Compound, Space group, Case, Theory, Remark, Result
bismuth indate, Pnma, -, r2SCAN0, -, calculated band gap 4.70 eV
AlB2-type tantalum diboride(10-11) slab, P6/mmm, 8.3 Å thick layer, HSE06, -, density of states within about 0.2 eV of the Fermi level 0.165 states/eV per atom
CsKC2, Pnma, "(010) surface, 11.7 Å film", r2SCAN+SOC, -, electron affinity 0.45 eV
Al6C3N2, R-3m, "Pb substituting for Al (next to 3 C), 1 in 18", HSE06, -, calculated gap between filled and empty levels 0.000 eV
ScIrO4, P21/c, "(001) surface, 7.0 Å film", HSE06, -, calculated smallest direct gap 0.565 eV
Mg3Ru(1 0 0) slab, I4/mmm, 10.2 Å thick layer, r2SCAN, doubtful: the cell's symmetry or starting geometry may have kept it from a lower structure, density of states within about 0.2 eV of the Fermi level 0.702 states/eV per atom
Zr2Ti3V3N4, Pm, "carbon substitutional on nitrogen (next to 2 Ti and 4 V), 1 of 8 replaced", r2SCAN, -, lattice constant a 5.041 Å; lattice constant b 3.038 Å; lattice constant c 9.858 Å; mean distance from the doped site to its 6 nearest neighbours 2.066 Å; change in volume per atom 0.955 %
CdAt2, R-3m, "sheet, 3 layers", r2SCAN+D3(BJ), doubtful, mean electron effective mass 0.38 electron masses
Sn4Sb3Te, Cmmm, "neutral tin vacancy defect (next to 5 Sb and 1 Te), periodic cell with 32 atoms", HSE06, -, density of states within about 0.4 eV of the Fermi level 0.423 states/eV per atom
IrAsSe, P213, -, r2SCAN, -, onset of strong absorption (10 per μm) 2.248 eV; reflectance at 589 nm 44.91 %; refractive index at 589 nm 5.057; extinction coefficient at 589 nm 0.171; refractive index at 193 nm 1.620; extinction coefficient at 193 nm 2.365
Mg4La5Al(1 1 0) slab, P4/mmm, 8.2 Å thick layer, HSE12s, -, calculated band gap 0.00 eV
Ag3AuCu2Ga4, Amm2, -, HSE06, doubtful: it includes the strain energy of another functional's geometry, formation energy -0.04 eV per atom